Computed values

Formula  Space group  Method  Remark  Mean atomic volume [Å³/atom]
MoRu3  P63/mmc  GGA-PBEsol  -  13.8
trigonal intermetallic Ag<sub>2</sub>Al<sub>7</sub>  P-31m  EAM (force field)  -  16.7
trigonal Hg<sub>2</sub>NbF<sub>6</sub> (mercury niobium fluoride)  P-31m  GGA-PBEsol  -  16.7
tetragonal intermetallic Zr<sub>2</sub>MnCu  P4/mmm  r²SCAN  -  16.7
TaSi2C3  P3m1  GGA-PBEsol  -  10.8
orthorhombic Hf<sub>8</sub>InGa<sub>3</sub>C<sub>4</sub> (hafnium indium gallium carbide)  Imm2  GGA-PBEsol  -  16.2
monoclinic intermetallic Co<sub>5</sub>Pt<sub>2</sub>  C2/m  MACE-MPA-0 (machine-learned potential)  -  12.5
rhombohedral InAlPSb  R3m  PET-OMat-S (machine-learned potential)  -  27.9
orthorhombic intermetallic Co<sub>4</sub>Ni<sub>3</sub>  Immm  EAM (force field)  -  11.9
monoclinic TaPtSe<sub>2</sub>Te<sub>2</sub>  Pm  r2SCAN+D3(BJ)  -  24.7
cubic intermetallic MgNbFeNi  F-43m  BEEF-vdW  -  14.1
SrAu2AgGe  Imm2  PET-OMAD-S (machine-learned potential)  -  21.5
tetragonal intermetallic Sc<sub>6</sub>CoNiIn<sub>4</sub>  I4/mmm  GGA-PBEsol  -  19.4
monoclinic AgInSTe  Cc  GGA-PBEsol  -  28.0
BaSrW2O8  I-4  WC  -  15.5
monoclinic intermetallic Fe<sub>3</sub>Co<sub>6</sub>Ni<sub>2</sub>Pd<sub>4</sub>  Cm  EAM (force field)  -  12.4
Lu2MoWN6  R3  r²SCAN  -  12.2
Ba2Sr2Ir2O9  P-3m1  MACE-MPA-0 (machine-learned potential)  -  16.7
monoclinic HfTi<sub>2</sub>N<sub>3</sub> (hafnium titanium nitride)  C2/m  r²SCAN  -  10.3
CaMg2Ir  Cmcm  MACE-MPA-0 (machine-learned potential)  -  22.5
Mo8Cr  I4/mmm  r²SCAN  -  15.2
monoclinic BaMg<sub>2</sub>SbBi  Cm  r²SCAN  -  33.3
tetragonal Hf<sub>2</sub>Cu<sub>2</sub>SnSiP<sub>2</sub>  P-4m2  GGA-PBEsol  -  15.6
orthorhombic HfTi<sub>2</sub>SiO<sub>8</sub>  Cmm2  GGA-PBEsol  -  10.2
Fe2Co2Ni  I4mm  MEAM (force field)  doubtful: the cell isn't fully relaxed  11.4
hexagonal intermetallic BaSrAu<sub>6</sub>Ga<sub>4</sub>  P6/mmm  PET-OMat-S (machine-learned potential)  -  21.9
orthorhombic CsHO  Pnma  GGA-PBEsol  -  17.5
orthorhombic intermetallic CoAg<sub>3</sub>Ti<sub>4</sub>  C222  MACE-MPA-0 (machine-learned potential)  -  16.4
orthorhombic Y<sub>3</sub>Au<sub>3</sub>Ag<sub>3</sub>In<sub>2</sub>Ga  Imm2  SevenNet-l3i5 (machine-learned potential)  -  21.0
PdCuBr6  C2/m  DFT-LDA  -  23.9
PrMnGe  P4/nmm  TM  -  19.5
orthorhombic In<sub>2</sub>Ag<sub>4</sub>BiSb (indium silver bismuth antimonide)  Amm2  GGA-PBEsol  -  21.8